DFT results

Neutral interstitial Sn in orthorhombic Sr5Pd2Sn [Fmmm] (32-atom cell, μi = μi(pure element)) was studied in DFT (LDA) (remark: doubtful: it includes the strain energy of another functional's geometry), where its defect formation enthalpy ΔHf equals -0.80 eV.
Within DFT-HSE06, the (10-10) surface plane of hexagonal CrNi5 [P-62m] (thickness t = 11.0 Å) is found to have a magnetic moment per atom of 1.26 μB per atom.
The (001) surface plane of monoclinic Ni6AuZn5 [P2/m] (thickness t = 18.7 Å) was studied in DFT-r2SCAN (remark: doubtful: the cell's symmetry or starting geometry may have kept it from a lower structure), where its surface energy σ equals 1.75 J/m².
LaFeCoAsN [Cmc21] was studied in DFT-r2SCAN, where its average DOS within approximately ±0.4 eV of the Fermi level equals 0.610 states/eV per atom, its spin polarisation of the electronic states near the Fermi level equals -28.26 % and its highest spin magnetic moment among all atomic sites equals 2.875 μB.
Within DFT-r2SCAN, SrPdGa [P-62m] is found to have an E_form of -0.63 eV/atom.
Within DFT-r2SCAN, the (11-20) surface plane of trigonal Hf2ZrC2N [P-3m1] (thickness t = 4.9 Å) is found to have a surface energy σ of 3.67 J/m².
The (110) surface of Ta3MnRu2 [P4/mmm] (4.3 Å film) was studied in DFT-PBEsol, where its average DOS within approximately ±0.2 eV of the Fermi level equals 0.753 states/eV per atom.
Within TM, K3MoO3F3 [R3] (remark: doubtful: it includes the strain energy of another functional's geometry) is found to have an E_form of -2.52 eV/atom.
The (10-10) surface plane of rhombohedral YZrP2 [R-3m] (thickness t = 11.0 Å) was studied in DFT-r2SCAN, where its average DOS within approximately ±0.2 eV of the Fermi level equals 0.490 states/eV per atom.
Within HSE12, the (001) surface plane of iron metagermanate clinopyroxene (thickness t = 5.0 Å) is found to have a magnetic moment per atom of 0.80 μB per atom.
Ga at the In position in orthorhombic Mg2Ag3In [Cmmm] (16.7% Ga doping) was studied in DFT-HSE06, where its average DOS within approximately ±0.4 eV of the Fermi level equals 0.210 states/eV per atom.
Experiment gives Ta (Im-3m) a work function of 4.2 eV (average value). The (311) surface plane of cubic elemental tantalum [Im-3m] (thickness t = 6.4 Å) was studied in HSE12s, where its vacuum work function equals 3.90 eV.
monoclinic Cu4Mg2TiSnS2Te6 [Cm] was studied in DFT-PBEsol, where its cell volume per atom equals 26.1 Å^3/atom.
Within DFT-PBEsol, tetragonal Au4Ag3Al [P4/mmm] is found to have a cell volume per atom of 16.6 Å^3/atom.
Within MACE-MPA-0 (machine-learned potential), a neutral Cu vacancy in Cs2AgCuO4 [Amm2] (32-atom cell, from the pure elements) is found to have a defect formation enthalpy ΔHf of 3.73 eV.
Within DFT-PBEsol, the (010) surface plane of orthorhombic zirconium monogermanide [Cmcm] (thickness t = 10.1 Å) is found to have a vacuum work function of 3.45 eV.
The (010) surface plane of monoclinic sodium carbodiimide [C2/m] (thickness t = 4.9 Å) was studied in DFT-r2SCAN, where its calculated minimum direct band gap equals 3.389 eV.
The (100) surface plane of tetragonal Li2BaGeO4 [I-42m] (thickness t = 13.4 Å) was studied in HISS+SOC, where its calculated minimum direct band gap equals 5.300 eV.
Within rMS-RPBEl, monoclinic ordered ZrW0.5Mo0.5C2 [P2/m] is found to have an average DOS within approximately ±0.4 eV of the Fermi level of 0.301 states/eV per atom.
The (110) surface plane of orthorhombic Pt3Au [Pmmm] (thickness t = 9.1 Å) was studied in DFT-HSE06, where its average DOS within approximately ±0.2 eV of the Fermi level equals 0.888 states/eV per atom.
Within DFT-r2SCAN, orthorhombic In3Al3P2As4 [C222] is found to have an E_form of -0.52 eV/atom.
Within PET-OMat-S (machine-learned potential), orthorhombic rubidium trichlorostannate [Amm2] (remark: doubtful: it relaxed to a cell whose proportions differ from the given one's by over 8%; without LO-TO splitting) is found to have an ω_max(Γ) of 198 1/cm.
Within PET-OMat-S+D3(BJ) (machine-learned potential), trigonal ordered Ga0.625Al0.375Se0.875S0.125 [P3m1] is found to have a Hill-averaged shear modulus GH of 19.08 GPa, an E_Hill of 47.39 GPa, a c11 of 97.41 GPa, a c12 of 24.74 GPa, a c13 of 7.95 GPa and a c33 of 36.36 GPa.
Within DFT-r2SCAN, the (100) surface plane of monoclinic ordered Sc0.4In0.4Ga0.2N [C2/m] (thickness t = 13.8 Å) is found to have a mean NN distance of 2.155 Å, a separation of the film's two opposite outermost atomic planes of 12.78 Å and a shortest nearest-neighbor distance of 1.890 Å.